We ran PET-MAD-S 1.6 (machine-learned potential) on AgGePS [R3m, No. 160] and found that its volume per atom is 21.5 Å3/atom.
When Ag2Ca3Ba2(110) [C2/m, No. 12] (4.2 Å thick) is calculated with r2SCAN, the average nearest-neighbor distance is 3.126 Å, the film thickness (nucleus to nucleus) is 3.754 Å and the shortest interatomic distance is 3.107 Å.